r2SCAN+rVV10 predicts that a BiOBr/CdI$_{2}$ heterobilayer has an E$_{b}$ of 9.97 meV/Å², an interfacial distance of 3.66 Å and an interface dipole Δ of 0.000122 eV.